* Zn₆S₅Te [R3, no. 146], selenium substitutional on sulfur (SeS) (site 3 of 3), substitution level 1/20: AM05 (remark: doubtful: it includes the strain energy of another functional's geometry) substitution energy 0.2 eV
* Mg₃Y₃Cu₂Ga [P6̄2m, no. 189]: PET-OMat-S (machine-learned potential) bulk modulus 57 GPa